Relaxed structures from a DFT study of a Si dangling bond (backed by two Si and one Ge, a centre of the Pb family) near the interface of SiO2 on Si0.5Ge0.5(001) strained to Si

They can include metastable forms and reference structures, such as a clean host or a free molecule. Learned potentials proposed many of the starting structures, and made any amorphous part.

A reaction's end (ClGe44H7O70Si89), relaxed in r2SCAN:
211
Lattice="10.8886 0 0 0 10.8886 0 0.5626 0.159 30.5215" pbc="T T T"
O 2.868 8.155 0.138
O 8.381 2.666 0.251
Si 4.408 4.139 0.629
Si 1.698 7.078 0.589
Si 3.936 9.317 0.63
Si 1.323 1.236 0.708
Si 9.143 9.1 0.74
Si 7.286 1.541 0.764
Si 9.454 3.776 0.839
Si 7.504 7.345 0.751
Si 2.805 5.387 1.864
Ge 5.625 8.224 1.937
Si 8.316 5.493 1.989
Ge 0.141 8.227 1.959
Si 2.813 10.874 2.006
Ge 5.725 2.796 2.052
Si 8.281 10.815 2.113
Ge 0.106 2.624 2.178
Ge 4.208 6.759 3.3
Ge 4.22 1.386 3.359
Si 1.536 4.078 3.391
Ge 9.714 6.789 3.424
Si 1.49 9.549 3.428
Si 7.025 4.159 3.469
Si 6.88 9.549 3.48
Ge 9.619 1.258 3.558
Si 2.878 8.17 4.734
Si 2.889 2.763 4.788
Si 8.322 2.761 4.85
Ge 0.172 5.393 4.845
Ge 5.558 5.432 4.827
Si 8.307 8.189 4.791
Ge 0.145 10.805 4.927
Ge 5.532 10.894 4.868
Ge 1.546 1.382 6.22
Ge 6.964 1.393 6.242
Si 4.196 4.084 6.233
Ge 1.57 6.814 6.207
Ge 6.974 6.822 6.219
Si 4.153 9.505 6.212
Si 9.663 4.064 6.251
Si 9.611 9.482 6.27
Si 2.87 5.423 7.636
Si 8.299 5.404 7.613
Ge 0.151 8.166 7.636
Ge 5.576 8.211 7.628
Si 2.834 10.848 7.617
Si 8.289 10.866 7.639
Ge 0.155 2.743 7.661
Ge 5.586 2.772 7.651
Ge 4.179 1.351 8.997
Si 1.545 4.083 9.045
Ge 9.65 6.762 9.02
Si 1.505 9.53 9.044
Si 6.948 9.549 9.046
Ge 9.63 1.351 9.063
Si 6.983 4.095 9.058
Ge 4.203 6.809 9.056
Si 2.882 2.734 10.423
Ge 11.034 5.387 10.448
Si 2.856 8.216 10.446
Si 8.302 8.167 10.379
Ge 5.548 10.894 10.436
Si 8.3 2.754 10.474
Ge 5.6 5.417 10.47
Ge 11.016 10.844 10.476
Ge 1.564 1.356 11.846
Si 4.209 4.054 11.843
Ge 1.536 6.795 11.837
Si 9.579 9.483 11.811
Ge 6.897 1.403 11.874
Si 9.668 4.067 11.876
Ge 7.01 6.821 11.856
Si 4.172 9.58 11.854
Si 2.904 5.402 13.219
Ge 10.963 8.143 13.204
Ge 5.597 8.259 13.191
Si 8.182 10.788 13.171
Ge 11.074 2.723 13.256
Si 8.344 5.42 13.269
Si 2.872 10.899 13.326
Ge 5.53 2.786 13.373
Ge 9.599 1.223 14.46
Si 1.591 4.09 14.639
Ge 4.291 6.817 14.569
Si 1.47 9.461 14.564
Si 7.008 4.143 14.703
Ge 9.639 6.801 14.733
Si 6.875 9.551 14.713
Ge 4.144 1.404 14.865
Si 8.344 2.629 15.895
Si 2.803 8.094 15.902
Si 10.936 10.741 15.861
Ge 11.113 5.398 16.059
Ge 5.843 5.715 16.093
Si 8.277 8.243 16.077
Si 3.004 3.039 16.241
Ge 5.561 10.903 16.264
O 1.001 1.012 16.521
Si 9.976 3.667 17.181
Si 7.333 1.178 17.43
Si 4.283 4.629 17.373
Si 1.831 6.553 17.377
Si 4.009 9.402 17.359
Si 9.456 9.751 17.37
Si 0.685 2.087 17.692
O 2.177 2.767 17.71
Ge 7.028 7.136 17.791
O 3.092 5.644 17.902
O 8.418 10.92 17.905
H 9.494 4.09 18.502
Cl 2.502 10.142 18.635
H 3.475 2.018 18.701
O 6.997 2.103 18.72
O 5.141 4.139 18.664
O 1.116 7.171 18.695
O 10.005 8.945 18.693
O 4.348 1.624 18.85
Si 5.411 8.476 18.919
O 11.114 1.28 19.018
H 4.151 0.792 19.287
Si 6.364 3.408 19.429
O 9.643 6.41 19.536
Si 10.674 7.668 19.451
O 7.591 4.479 19.597
Si 8.064 6.026 19.726
O 5.859 9.841 19.758
O 4.834 7.452 20.069
Si 10.895 1.266 20.617
O 5.867 3.032 20.904
O 11.118 8.163 20.925
O 9.318 1.186 21.015
O 0.669 2.621 21.158
O 0.71 10.813 21.215
O 7.782 6.417 21.294
Si 5.649 10.345 21.297
O 4.652 0.713 21.462
O 3.263 2.927 21.524
Si 4.599 7.594 21.671
Si 4.726 2.307 21.773
O 1.602 4.952 21.898
Si 10.985 9.462 21.876
O 7.071 10.822 21.855
O 3.059 7.235 21.992
Si 8.614 0.234 22.133
Si 1.789 3.334 22.068
O 4.991 9.107 22.11
O 9.404 9.711 22.146
O 5.524 6.577 22.509
Si 7.052 6.105 22.713
Si 2.329 6.058 22.826
O 7.074 4.535 23.145
O 5.216 2.562 23.301
O 0.841 9.189 23.277
O 8.742 0.954 23.565
O 1.513 2.814 23.57
O 3.456 5.225 23.633
O 1.328 6.696 23.915
O 7.696 6.975 23.918
Si 6.245 3.517 24.111
H 1.995 3.198 24.31
Si 0.681 8.079 24.441
O 10.025 7.792 24.735
Si 8.105 1.207 25.019
O 7.223 2.563 24.974
O 5.394 4.42 25.156
Si 3.944 5.12 25.158
Si 8.61 7.236 25.225
O 7.203 10.802 25.442
O 2.805 4.175 25.832
O 4.033 6.581 25.829
O 1.38 8.606 25.782
O 9.342 1.436 26.035
O 8.787 5.829 26.025
O 7.986 8.369 26.21
O 5.459 8.824 26.207
H 2.826 10.607 26.347
Si 6.899 9.551 26.436
O 0.79 2.676 26.66
Si 4.554 7.667 26.914
Si 2.155 9.44 26.93
Si 10.184 2.236 27.15
Si 2.065 3.552 27.124
O 9.397 3.618 27.494
Si 9.003 5.196 27.5
O 3.27 8.419 27.558
O 3.138 2.606 27.872
O 5.301 4.159 27.917
O 6.929 10.165 27.941
O 5.42 6.84 28.016
O 1.099 9.954 28.048
O 1.645 4.777 28.08
O 5.413 1.457 28.244
O 10.205 6.04 28.218
O 7.62 5.359 28.317
O 10.376 1.196 28.385
Si 4.597 2.822 28.526
Si 6.037 5.453 28.589
Si 6.175 0.236 29.002
Si 0.609 5.531 29.061
Si 11.038 10.766 29.074
O 9.923 9.752 29.686
O 1.431 6.723 29.781
H 7.763 7.274 29.842
O 5.102 10.229 29.825
O 7.26 0.92 29.977
O 4.463 3.12 30.115
O 10.944 4.46 30.128
H 2.455 2.306 30.24
O 5.772 5.384 30.196
O 0.98 0.323 30.384

A reaction's end (ClGe44H7O70Si89), relaxed in r2SCAN:
211
Lattice="10.8886 0 0 0 10.8886 0 0.5626 0.159 30.5215" pbc="T T T"
O 2.865 8.146 0.133
O 8.38 2.656 0.246
Si 4.389 4.13 0.634
Si 1.692 7.073 0.584
Si 3.938 9.308 0.618
Si 1.316 1.222 0.7
Si 9.139 9.087 0.743
Si 7.283 1.529 0.751
Si 9.449 3.767 0.839
Si 7.498 7.337 0.752
Si 2.794 5.381 1.867
Ge 5.62 8.217 1.936
Ge 5.724 2.788 2.042
Si 8.313 5.484 1.987
Ge 0.14 8.221 1.96
Si 2.815 10.868 1.995
Si 8.278 10.81 2.107
Ge 0.104 2.614 2.173
Ge 4.202 6.755 3.299
Ge 4.219 1.381 3.351
Si 1.528 4.072 3.389
Ge 9.712 6.782 3.42
Si 1.491 9.546 3.422
Si 7.021 4.152 3.465
Si 6.878 9.544 3.474
Ge 9.615 1.252 3.555
Si 2.877 8.17 4.735
Si 2.889 2.76 4.779
Si 8.322 2.759 4.848
Ge 0.171 5.389 4.843
Ge 5.556 5.428 4.823
Si 8.307 8.187 4.783
Ge 0.146 10.802 4.922
Ge 5.534 10.892 4.859
Ge 1.549 1.381 6.214
Ge 6.962 1.39 6.238
Si 4.193 4.081 6.227
Si 9.664 4.064 6.249
Ge 1.567 6.812 6.204
Ge 6.974 6.822 6.212
Si 4.159 9.508 6.208
Si 9.611 9.48 6.263
Ge 5.584 2.771 7.645
Si 2.87 5.423 7.632
Si 8.302 5.409 7.608
Ge 0.149 8.167 7.631
Ge 5.582 8.214 7.623
Si 2.845 10.856 7.612
Si 8.291 10.865 7.633
Ge 0.164 2.746 7.656
Ge 4.178 1.363 9.007
Ge 9.637 1.352 9.05
Si 1.548 4.087 9.048
Si 6.984 4.096 9.042
Ge 4.207 6.812 9.046
Ge 9.647 6.769 9.023
Si 1.518 9.529 9.026
Si 6.952 9.551 9.044
Si 2.891 2.757 10.442
Ge 11.034 5.391 10.447
Si 2.857 8.213 10.435
Si 8.304 8.176 10.389
Ge 5.55 10.896 10.434
Si 8.307 2.76 10.452
Ge 5.608 5.422 10.453
Ge 11.041 10.851 10.45
Ge 1.565 1.364 11.842
Ge 1.543 6.792 11.836
Si 9.624 9.492 11.79
Si 4.168 9.576 11.842
Ge 6.913 1.412 11.853
Si 4.226 4.092 11.86
Si 9.658 4.073 11.868
Ge 7.003 6.817 11.856
Si 8.244 10.818 13.126
Ge 11.063 2.733 13.244
Ge 10.977 8.139 13.206
Ge 5.575 8.243 13.185
Si 2.918 5.439 13.251
Si 8.342 5.424 13.275
Si 2.869 10.896 13.311
Ge 5.573 2.814 13.356
Ge 9.592 1.266 14.483
Si 1.58 4.093 14.623
Ge 4.252 6.886 14.649
Si 1.47 9.465 14.568
Si 6.96 9.527 14.6
Si 7.016 4.168 14.739
Ge 9.648 6.795 14.736
Ge 4.188 1.406 14.798
Si 10.904 10.727 15.839
Si 8.386 2.688 15.959
Si 2.814 8.232 16.03
Ge 11.152 5.428 16.066
Ge 5.804 5.725 16.123
Si 8.256 8.223 16.058
Ge 5.714 10.898 16.08
Si 3.014 3.022 16.175
O 1.003 0.91 16.586
Si 10.076 3.677 17.227
Si 4.133 9.666 17.329
Si 9.424 9.739 17.338
Si 7.339 1.177 17.401
Si 4.218 4.609 17.351
Si 1.825 6.606 17.425
H 3.094 0.899 17.731
Si 0.753 2.041 17.719
O 2.303 2.602 17.673
Ge 6.943 7.185 17.771
O 3.059 5.639 17.915
O 8.424 10.932 17.899
O 3.338 10.927 18.106
O 4.977 3.934 18.62
H 9.63 4.058 18.577
O 9.996 8.934 18.645
O 6.779 1.986 18.702
O 1.054 7.122 18.756
Si 5.388 8.574 18.956
O 11.182 1.272 19.068
H 2.806 10.396 19.336
Si 6.283 3.37 19.383
O 7.502 4.448 19.413
O 9.554 6.39 19.449
Si 10.587 7.65 19.45
Si 7.979 5.997 19.651
O 5.951 9.887 19.789
O 4.993 7.466 20.116
Cl 2.632 9.366 20.203
Si 10.822 1.333 20.649
O 5.799 3.063 20.876
O 9.222 1.3 20.972
O 10.888 8.156 20.954
O 0.599 2.695 21.176
O 7.748 6.279 21.244
Si 5.611 10.436 21.286
O 0.515 10.879 21.335
O 4.553 0.769 21.355
O 3.21 2.977 21.528
Si 4.689 7.65 21.71
Si 4.663 2.335 21.764
O 6.954 0.188 21.892
O 1.595 5.02 21.903
Si 10.784 9.481 21.883
O 3.155 7.24 22.015
Si 8.525 0.351 22.106
Si 1.74 3.397 22.073
O 5.077 9.168 22.149
O 9.195 9.764 22.078
O 5.593 6.647 22.594
Si 7.091 6.067 22.715
Si 2.373 6.093 22.831
O 7.049 4.504 23.164
O 5.178 2.553 23.287
O 0.623 9.192 23.284
O 8.767 1.008 23.558
O 1.458 2.883 23.576
O 3.468 5.214 23.635
O 1.394 6.764 23.917
O 7.867 6.916 23.858
Si 6.212 3.485 24.12
H 1.953 3.253 24.313
Si 0.69 8.106 24.469
Si 8.103 1.195 25.011
O 7.178 2.522 24.984
O 10.111 7.704 24.95
O 5.371 4.38 25.177
Si 3.934 5.103 25.166
Si 8.638 7.177 25.254
O 7.227 10.762 25.404
O 1.484 8.737 25.708
O 2.776 4.17 25.828
O 4.032 6.559 25.844
O 9.324 1.427 26.046
O 8.716 5.763 26.057
O 7.946 8.318 26.183
O 5.439 8.82 26.198
Si 6.892 9.528 26.409
H 2.914 10.666 26.488
O 0.775 2.664 26.673
Si 4.553 7.654 26.917
Si 2.2 9.473 26.952
Si 2.052 3.542 27.126
Si 10.173 2.214 27.163
O 9.381 3.585 27.535
Si 8.981 5.159 27.533
O 3.269 8.397 27.571
O 3.134 2.599 27.866
O 5.292 4.156 27.928
O 6.926 10.162 27.91
O 5.438 6.836 28.013
O 1.642 4.767 28.087
O 1.095 9.926 28.051
O 5.41 1.452 28.247
O 10.194 6.018 28.215
O 10.371 1.166 28.39
O 7.617 5.326 28.379
Si 4.59 2.815 28.529
Si 6.028 5.447 28.606
Si 6.178 0.223 28.985
Si 0.602 5.522 29.061
Si 11.036 10.739 29.077
O 9.919 9.726 29.687
O 1.42 6.719 29.779
H 7.757 7.273 29.843
O 5.11 10.208 29.81
O 7.266 0.901 29.965
O 4.449 3.11 30.118
O 10.942 4.455 30.134
H 2.435 2.286 30.22
O 5.736 5.392 30.207
O 0.973 0.297 30.39

A reaction's end (ClGe44H7O70Si89), relaxed in r2SCAN:
211
Lattice="10.8886 0 0 0 10.8886 0 0.5626 0.159 30.5215" pbc="T T T"
O 2.867 8.158 0.133
O 8.38 2.667 0.247
Si 4.407 4.135 0.634
Si 1.699 7.081 0.588
Si 3.94 9.318 0.624
Si 1.324 1.236 0.706
Si 9.146 9.096 0.746
Si 7.288 1.538 0.759
Si 9.45 3.776 0.842
Si 7.505 7.346 0.753
Si 2.805 5.389 1.863
Ge 5.625 8.226 1.937
Si 8.316 5.495 1.991
Ge 0.146 8.229 1.963
Si 2.819 10.879 2.001
Ge 5.73 2.795 2.052
Si 8.285 10.818 2.111
Ge 0.104 2.623 2.176
Ge 4.205 6.765 3.3
Ge 4.221 1.391 3.358
Si 1.533 4.082 3.386
Ge 9.714 6.793 3.424
Si 1.493 9.558 3.426
Si 7.024 4.163 3.471
Si 6.881 9.554 3.475
Ge 9.617 1.263 3.56
Si 2.879 8.18 4.736
Si 2.889 2.772 4.782
Ge 0.174 5.399 4.843
Ge 5.557 5.439 4.826
Si 8.308 8.197 4.787
Si 8.322 2.769 4.852
Ge 0.147 10.813 4.926
Ge 5.537 10.9 4.863
Ge 1.546 1.395 6.217
Ge 6.961 1.401 6.241
Si 4.192 4.093 6.231
Si 9.664 4.076 6.25
Ge 1.568 6.824 6.205
Ge 6.973 6.834 6.215
Si 4.158 9.518 6.21
Si 9.611 9.491 6.266
Ge 5.582 2.781 7.647
Si 2.869 5.435 7.635
Si 8.301 5.419 7.609
Ge 0.149 8.178 7.633
Ge 5.579 8.224 7.626
Si 2.843 10.869 7.612
Si 8.29 10.877 7.636
Ge 0.159 2.759 7.659
Ge 4.173 1.376 9.009
Si 1.541 4.103 9.048
Si 6.981 4.107 9.043
Ge 9.645 6.779 9.023
Si 1.516 9.544 9.025
Si 6.947 9.564 9.045
Ge 9.631 1.365 9.055
Ge 4.204 6.823 9.051
Si 2.88 2.77 10.438
Si 2.856 8.233 10.437
Si 8.299 8.186 10.386
Ge 5.544 10.907 10.435
Ge 11.038 10.864 10.45
Si 8.298 2.772 10.459
Ge 5.602 5.428 10.456
Ge 11.031 5.409 10.452
Ge 1.56 1.377 11.843
Ge 1.537 6.822 11.837
Si 9.615 9.506 11.784
Ge 6.893 1.428 11.858
Si 4.208 4.103 11.86
Si 9.654 4.086 11.868
Ge 6.998 6.827 11.851
Si 4.167 9.591 11.851
Si 8.229 10.827 13.115
Ge 11.061 2.747 13.244
Si 2.91 5.467 13.246
Ge 10.97 8.168 13.21
Ge 5.577 8.252 13.188
Si 8.335 5.437 13.27
Si 2.87 10.919 13.318
Ge 5.526 2.808 13.365
Ge 9.577 1.272 14.466
Si 1.59 4.109 14.61
Si 1.462 9.503 14.573
Si 6.962 9.536 14.604
Si 6.983 4.174 14.706
Ge 9.65 6.808 14.727
Ge 4.253 6.901 14.657
Ge 4.155 1.41 14.851
Si 10.912 10.781 15.85
Si 8.328 2.682 15.912
Si 2.791 8.245 16.022
Ge 11.134 5.421 16.05
Ge 5.805 5.718 16.124
Si 8.278 8.242 16.059
Ge 5.684 10.868 16.095
Si 2.969 3.045 16.218
O 0.971 1.041 16.533
Si 9.969 3.71 17.186
Si 7.315 1.173 17.384
Si 4.22 4.614 17.368
Si 1.823 6.601 17.394
Si 4.135 9.601 17.373
Si 9.438 9.767 17.351
Si 0.671 2.129 17.696
O 2.117 2.878 17.67
Ge 6.973 7.167 17.764
O 3.083 5.685 17.907
O 8.417 10.947 17.899
Cl 3.337 0.383 18.33
H 9.499 4.138 18.509
O 6.787 2.011 18.679
O 4.975 3.97 18.661
O 1.072 7.155 18.73
O 9.984 8.949 18.674
O 11.125 1.3 19.023
Si 5.399 8.512 18.96
Si 6.279 3.369 19.396
Si 10.598 7.648 19.431
O 7.49 4.454 19.486
O 9.568 6.395 19.489
Si 7.984 6.003 19.671
O 5.963 9.811 19.811
O 4.951 7.406 20.099
O 2.861 9.143 20.147
H 2.361 9.947 20.325
H 2.319 8.414 20.468
Si 10.861 1.266 20.61
O 5.812 2.993 20.88
O 11.026 8.133 20.923
O 9.282 1.197 21
O 0.638 2.593 21.208
O 0.641 10.771 21.181
O 7.745 6.325 21.261
Si 5.627 10.356 21.307
O 4.585 0.698 21.415
O 3.235 2.914 21.547
Si 4.643 7.596 21.688
Si 4.689 2.275 21.783
O 1.583 4.937 21.931
Si 10.876 9.441 21.866
O 7.002 10.943 21.909
O 3.1 7.178 21.982
Si 8.564 0.269 22.131
Si 1.766 3.317 22.1
O 9.301 9.711 22.109
O 5.045 9.099 22.154
O 5.54 6.577 22.564
Si 7.058 6.061 22.709
Si 2.35 6.032 22.84
O 7.059 4.491 23.143
O 5.208 2.519 23.301
O 0.754 9.178 23.252
O 8.782 0.951 23.571
O 1.501 2.801 23.605
O 3.464 5.187 23.645
O 1.371 6.719 23.919
O 7.771 6.922 23.882
Si 6.236 3.474 24.114
H 1.984 3.19 24.341
Si 0.69 8.085 24.443
O 10.059 7.753 24.802
Si 8.123 1.185 25.021
O 7.22 2.526 24.974
O 5.393 4.374 25.167
Si 3.953 5.092 25.171
Si 8.623 7.195 25.228
O 7.23 10.769 25.428
O 1.424 8.674 25.736
O 2.803 4.165 25.847
O 4.054 6.558 25.829
O 9.349 1.423 26.046
O 8.772 5.789 26.032
O 7.969 8.328 26.193
O 5.453 8.818 26.207
Si 6.904 9.528 26.428
H 2.876 10.629 26.412
O 0.792 2.668 26.678
Si 4.559 7.652 26.913
Si 2.178 9.451 26.936
Si 2.068 3.542 27.142
Si 10.187 2.222 27.164
O 9.393 3.598 27.514
Si 9.002 5.176 27.512
O 3.265 8.392 27.552
O 3.145 2.594 27.881
O 5.304 4.155 27.924
O 6.938 10.155 27.93
O 5.431 6.835 28.018
O 1.1 9.936 28.045
O 1.655 4.768 28.098
O 5.426 1.453 28.242
O 10.211 6.027 28.209
O 7.626 5.347 28.337
O 10.38 1.18 28.396
Si 4.606 2.814 28.532
Si 6.041 5.448 28.598
Si 6.186 0.226 28.995
Si 0.612 5.529 29.066
Si 11.047 10.75 29.079
O 9.931 9.739 29.69
O 1.427 6.728 29.78
H 7.765 7.277 29.844
O 5.11 10.22 29.814
O 7.27 0.909 29.973
O 4.471 3.111 30.12
O 10.941 4.465 30.134
H 2.446 2.31 30.236
O 5.768 5.384 30.202
O 0.995 0.308 30.383

A reaction's end (ClGe44H7O70Si89), relaxed in r2SCAN:
211
Lattice="10.8886 0 0 0 10.8886 0 0.5626 0.159 30.5215" pbc="T T T"
O 2.863 8.162 0.131
O 8.377 2.672 0.246
Si 4.419 4.142 0.63
Si 1.694 7.084 0.581
Si 3.933 9.324 0.622
Si 1.325 1.249 0.709
Si 7.503 7.353 0.738
Si 9.143 9.108 0.729
Si 7.286 1.547 0.767
Si 9.45 3.784 0.831
Si 2.803 5.389 1.85
Ge 5.621 8.227 1.925
Si 8.311 5.5 1.979
Ge 0.137 8.232 1.952
Si 2.811 10.88 2.001
Ge 5.726 2.799 2.057
Si 8.281 10.818 2.108
Ge 0.099 2.631 2.172
Ge 4.203 6.761 3.287
Ge 4.215 1.388 3.356
Si 1.531 4.084 3.38
Ge 9.708 6.794 3.415
Si 1.484 9.553 3.419
Si 7.024 4.167 3.466
Si 6.875 9.551 3.47
Ge 9.615 1.262 3.552
Si 2.87 8.169 4.721
Si 2.88 2.766 4.777
Si 8.314 2.762 4.842
Ge 0.164 5.394 4.834
Ge 5.549 5.434 4.818
Si 8.298 8.19 4.781
Ge 0.138 10.805 4.919
Ge 5.526 10.892 4.859
Ge 1.537 1.385 6.21
Ge 6.954 1.393 6.232
Si 4.185 4.084 6.222
Si 9.654 4.065 6.239
Ge 1.561 6.815 6.194
Ge 6.962 6.824 6.208
Si 4.143 9.502 6.198
Si 9.6 9.484 6.259
Ge 11.027 2.738 7.649
Ge 5.572 2.769 7.639
Si 2.855 5.42 7.624
Si 8.285 5.401 7.598
Ge 5.56 8.208 7.617
Ge 11.027 8.165 7.62
Si 2.825 10.847 7.601
Si 8.274 10.863 7.629
Ge 4.17 1.343 8.986
Si 1.525 4.078 9.028
Si 6.969 4.092 9.041
Ge 4.186 6.805 9.045
Ge 9.635 6.76 9.002
Si 1.491 9.533 9.023
Si 6.93 9.546 9.033
Ge 9.612 1.347 9.054
Si 2.857 2.72 10.398
Ge 11.013 5.381 10.429
Si 2.837 8.221 10.424
Si 8.281 8.159 10.36
Ge 5.536 10.887 10.433
Si 8.278 2.749 10.462
Ge 5.583 5.408 10.454
Ge 10.997 10.834 10.461
Ge 1.543 1.346 11.828
Si 4.183 4.038 11.811
Ge 1.51 6.802 11.804
Ge 6.99 6.815 11.838
Si 9.558 9.471 11.793
Si 4.151 9.572 11.844
Ge 6.883 1.398 11.874
Si 9.642 4.068 11.86
Ge 11.064 2.734 13.227
Si 2.886 5.41 13.163
Ge 10.919 8.114 13.189
Ge 5.58 8.251 13.176
Si 8.186 10.784 13.165
Si 8.313 5.412 13.259
Si 2.842 10.886 13.314
Ge 5.479 2.767 13.357
Ge 9.599 1.243 14.451
Ge 4.279 6.784 14.536
Si 1.433 9.434 14.534
Si 1.586 4.114 14.586
Si 6.951 4.136 14.672
Ge 9.609 6.774 14.745
Si 6.862 9.547 14.691
Ge 4.104 1.382 14.868
Si 8.252 2.599 15.849
Si 2.764 8.03 15.847
Si 10.888 10.706 15.84
Ge 11.077 5.343 16.06
Ge 5.8 5.688 16.097
Si 8.222 8.218 16.073
Si 2.963 3.062 16.207
Ge 5.516 10.841 16.249
O 1.031 0.832 16.659
Si 9.878 3.603 17.131
Si 3.91 9.362 17.322
Si 9.393 9.736 17.349
Si 7.267 1.158 17.411
Si 4.251 4.601 17.394
Si 1.799 6.519 17.362
O 1.975 2.921 17.549
H 1.986 10.612 17.573
Si 0.612 2.063 17.672
Ge 6.938 7.155 17.788
O 3.07 5.636 17.91
O 8.382 10.927 17.887
O 2.628 10.129 18.14
H 9.44 4.036 18.467
H 3.219 0.326 18.73
O 6.937 2.114 18.688
O 5.119 4.12 18.688
O 1.106 7.216 18.656
O 9.991 8.974 18.677
Cl 3.986 1.472 18.926
Si 5.306 8.489 18.94
O 11.185 1.292 19.054
Si 6.369 3.425 19.446
Si 10.658 7.688 19.423
O 9.62 6.43 19.47
O 7.584 4.498 19.602
Si 8.044 6.057 19.71
O 5.791 9.83 19.775
O 4.785 7.436 20.089
Si 10.963 1.242 20.648
O 5.871 2.999 20.908
O 11.096 8.153 20.906
O 9.38 1.156 21.023
O 0.723 2.585 21.226
O 0.774 10.773 21.212
O 7.807 6.445 21.286
Si 5.663 10.325 21.327
O 4.722 0.696 21.655
O 3.313 2.921 21.675
Si 4.605 7.572 21.7
O 7.143 10.738 21.782
Si 4.777 2.298 21.866
O 1.625 4.931 21.944
Si 11.032 9.438 21.887
O 3.069 7.223 22.049
Si 8.65 0.22 22.136
Si 1.819 3.316 22.147
O 5.027 9.073 22.142
O 9.474 9.722 22.229
O 5.546 6.539 22.501
Si 7.091 6.127 22.714
Si 2.353 6.033 22.874
O 7.162 4.566 23.17
O 0.918 9.129 23.264
O 5.32 2.602 23.364
O 8.689 0.994 23.544
O 1.493 2.828 23.652
O 3.496 5.208 23.665
O 7.717 7.029 23.904
O 1.355 6.654 23.977
Si 6.333 3.57 24.162
H 2.006 3.189 24.382
Si 0.72 8.059 24.459
O 10.057 7.798 24.741
Si 8.13 1.234 25.03
O 7.3 2.625 25.049
O 5.472 4.49 25.185
Si 3.995 5.133 25.187
Si 8.63 7.263 25.219
O 7.215 10.84 25.462
O 4.045 6.604 25.842
O 1.407 8.611 25.795
O 2.877 4.17 25.87
O 9.405 1.417 26.009
O 8.778 5.848 26.012
O 8.017 8.402 26.202
O 5.485 8.837 26.212
Si 6.921 9.573 26.44
H 2.843 10.622 26.352
O 0.823 2.689 26.66
Si 4.578 7.684 26.924
Si 2.178 9.454 26.938
Si 10.215 2.241 27.132
Si 2.096 3.556 27.142
O 9.41 3.619 27.455
Si 9.009 5.195 27.477
O 3.3 8.442 27.573
O 3.145 2.595 27.903
O 5.301 4.163 27.923
O 5.444 6.846 28.02
O 6.949 10.167 27.953
O 1.666 4.783 28.091
O 1.117 9.965 28.053
O 5.433 1.461 28.237
O 10.216 6.037 28.191
O 7.633 5.344 28.31
O 10.394 1.211 28.379
Si 4.613 2.82 28.535
Si 6.051 5.453 28.589
Si 6.183 0.239 29.004
Si 0.612 5.536 29.052
Si 11.049 10.779 29.07
O 9.93 9.767 29.678
O 1.42 6.736 29.774
H 7.764 7.279 29.83
O 5.1 10.235 29.817
O 7.26 0.922 29.987
O 4.489 3.11 30.124
O 10.936 4.47 30.118
O 5.788 5.384 30.196
H 2.46 2.326 30.25
O 0.986 0.335 30.383
